Within PBE, a (001) slab of cubic BaPtAs (6.8 Å film) is found to have a density of states within about 0.2 eV of the Fermi energy of 0.325 states/eV per atom. Within PBEsol, a (110) slab of cubic Ru-Fe compound RuFe (space group Pm3̄m) (10.5 Å film) is found to have a density of states within about 0.2 eV of the Fermi energy of 1.463 states/eV per atom, a spin polarisation in the vicinity of the Fermi level of -1.80 % and a highest spin magnetic moment among all atomic sites of 2.856 μB. Within SCAN, a (001) film of TiSi2 (about 8 Å thick, with Ta for the outermost Ti) is found to have a density of states within about 0.2 eV of the Fermi energy of 0.647 states/eV per atom. Within PBEsol, a (001)-cut slab of quicksilver (about 8 Å thick, with Zn for the outermost Hg) (remark: doubtful) is found to have a density of states within about 0.2 eV of the Fermi energy of 0.281 states/eV per atom. A (101̄0)-cut slab of boron monophosphide (about 8 Å thick, with Ga for the outermost B) was studied in PBE, where its density of states within about 0.2 eV of the Fermi energy equals 0.360 states/eV per atom. trigonal PtSeTe (space group P3m1) was studied in PBEsol, where its density of states within about 0.2 eV of the Fermi energy equals 0.335 states/eV per atom and its mean Fermi velocity ⟨vF⟩ equals 5.409 10⁵ m/s. CoAl6 (space group C2/m) was studied in PBE, where its density of states within about 0.2 eV of the Fermi energy equals 0.439 states/eV per atom. Within PBEsol, a (010) slab of orthorhombic Zr₆CN₅ (space group Cmmm) (13.7 Å film) is found to have a density of states within about 0.2 eV of the Fermi energy of 0.286 states/eV per atom. Within LDA, a (101̄0) slab of hexagonal TiCoSi (titanium cobalt silicide) (space group P6̄2m) (5.2 Å film) is found to have a density of states within about 0.2 eV of the Fermi energy of 1.238 states/eV per atom. Within LDA, a (101̄0) slab of hexagonal gold monosulfide (space group P6₃mc) (9.9 Å film) is found to have a density of states within about 0.2 eV of the Fermi energy of 0.689 states/eV per atom. Within PBE, a (001) slab of monoclinic Mg-Al compound MgAl (space group P2/m) (7.6 Å film) (remark: doubtful) is found to have a density of states within about 0.2 eV of the Fermi energy of 0.432 states/eV per atom. A (001) film of CoCu2 (about 11 Å thick, with Ru for the outermost Cu) was studied in BLYP, where its density of states within about 0.2 eV of the Fermi energy equals 1.039 states/eV per atom and its highest spin magnetic moment among all atomic sites equals 0.052 μB.